Computed values

ωB97M-V//ωB97X-D3(BJ) run on gas-phase dissociation MoCl5(NHtBu)⁺ (rearranged) → MoCl4(NHtBu)⁺ + Cl (remark: not checked against measurements; the ion is at best metastable) finished: dissociation energy (T = 0 K) = 1.72 eV
DFT-r2SCAN run on wurtzite AlN with Gd on 8.33% of the cation sites, (0001) film at +3% biaxial strain, one quasi-random Al44Gd4N48 cell, single domain (remark: not checked against measurements) finished: stiffness coefficient C11 = 308 GPa, stiffness coefficient C12 = 100 GPa, stiffness coefficient C13 = 105 GPa, stiffness coefficient C33 = 266 GPa, stiffness coefficient C44 = 119 GPa
HSE06+D3(BJ) run on interstitial hydrogen close to the interface of a-HfO2 on 1L WS2, 0.4 Å into the monolayer WS2 from interface 2, bonded to 1 O at charge +1, bonded to 1 Hf at charge -1 (remark: one site in one model; a metastable level; this method missed its lab check) finished: E(0/-1) − E_v, 1L-WS2 = 0.92 eV, transition level below conduction band of monolayer WS2 (0/-1) = 1.15 eV, trap energy E_T − E_V for the 0/-1 transition, with respect to the a-HfO2 valence band = 2.27 eV, CTL (0/-1) depth below the a-HfO2 CBM = 3.29 eV
RPBE//r²SCAN+rVV10 run on α-cristobalite SiO2(101) surface with a single-silanol density of 4.9 nm⁻², reaction O-Ru(C5H5)* + N2H4 → O-Ru(NHNH2)* + CpH (co-reactant's ligand exchange; following O-H* + RuCp2 → O-Ru(C5H5)* + CpH; the grafted Ru is bonded to one O and one OH of the surface), A = 1.63 nm² per surface cell (remark: not checked against measurements) finished: adsorption energy before reaction (negative if bound) = -0.96 eV, net reaction energy including product desorption, from separated reactants to separated products = 2.06 eV, overall reaction energy at the best site found, separated reactants to separated products = 1.72 eV, E_rxn with the gaseous product still adsorbed, relative to the separated reactants = -0.01 eV, energy required to desorb the gaseous product = 2.06 eV
ωB97M(2) with measured sublimation enthalpies and rev-vdW-DF2's formation energy of the solid run on gas-to-solid reaction forming one MoSi2(s) from MoCl5(g) and 13/2 SiH2I2(g), with 5/4 SiCl4(g), 13/4 SiI4(g) and 13/2 H2(g) as by-products (remark: the same calculation in ωB97M-V missed its lab check) finished: reaction enthalpy ΔH at T = 298 K = -6.30 eV
DFT-PBEsol run on Al [Fm-3m, No. 225], [111] tensile test at a constant confining pressure of 4 GPa, other stresses relaxed, stress and strain measured from the hydrostatically compressed state finished: σ_true at 1% tensile strain = 1.19 GPa, σ_true at 2.5% tensile strain = 2.84 GPa, σ_true at 5% tensile strain = 5.30 GPa, σ_true at 7.5% tensile strain = 7.46 GPa, σ_true at 10% tensile strain = 9.33 GPa, σ_true at 12.5% tensile strain = 10.9 GPa
r²SCAN+rVV10 run on MnP-type NiSi(010) / one sheet of h-BN / MnP-type NiSi(010) junction, bottom to top, 3:16:3 surface-cell match, max strain 2%, close-packed rows of each layer rotated 10° then 10° from the layer below, zigzag rows for the sheet (remark: the same calculation in r2SCAN missed its lab check; an idealized interface; a layer is distorted or partly rebuilt; a lower structure may exist) finished: work of adhesion (between the h-BN and the upper NiSi) = 0.55 J/m²
r²SCAN ΔSCF run on a-InGaZnO (In:Ga:Zn = 1:2:1), In atom (with a share of the trapped electrons; neighbours O at 2.09, 2.15, 2.32 and 2.36 Å; nearest metal Ga at 2.67 Å; 1.62 Å from the defect) at an O vacancy (charge 0; the missing O was bonded to 1 In, 2 Ga and 1 Zn; nearest metals Ga at 1.6 Å, In at 1.6 Å, Zn at 1.9 Å, Ga at 3.2 Å and Ga at 3.2 Å) (remark: not checked against measurements; a learned potential made the glass; includes a lasting rearrangement of the glass) finished: In 3d core-level binding energy shift relative to the In average in the defect-free film = -0.26 eV
r²SCAN + T-matrix and Boltzmann transport run on 3C-SiC, W-on-C substitution (W_C), charge state +2, off-center W, free-carrier scattering neglected, defect concentration 1×10²⁰ cm⁻³ (remark: this method missed its lab check on dopants that give free carriers; the defect's scattering is probably a little low; may not be converged in the phonon mesh) finished: LTC at 300 K with the defect modelled solely by changes in interatomic force constants = 244 W/(m·K)
transition-state theory on ωB97M-V//PBE0-D3(BJ) run on gas-phase reaction BiH2(iPr) → BiH + C3H8 (remark: not checked against measurements; the products need a change of spin) finished: log10 of the high-pressure-limit rate constant in s⁻¹ at 200 °C = -2.9, log10 of the high-pressure-limit rate constant in s⁻¹ at 300 °C = -0.1, log10 of the high-pressure-limit rate constant in s⁻¹ at 400 °C = 2.0
scalar-relativistic r²SCAN run on isolated B⁰–Tl⁰ atom pair, lowest state identified, atoms colliding head-on, vs. initial relative kinetic energy (remark: not checked against measurements; lacks spin-orbit coupling, which matters here) finished: internuclear separation at closest approach for E = 1 eV = 1.669 Å, internuclear separation at closest approach for E = 3 eV = 1.562 Å, internuclear separation at closest approach for E = 10 eV = 1.364 Å, internuclear separation at closest approach for E = 30 eV = 1.130 Å, internuclear separation at closest approach for E = 100 eV = 0.865 Å
r²SCAN-D4//ωB97X-D3(BJ) run on reactant complex of the gas-phase oxidative addition Rh(MeCp) + NH3 → RhH(MeCp)(NH2), total spin 1 (remark: not checked against measurements) finished: relative enthalpy at 298 K (vs. separated reactants) = -119.9 kJ/mol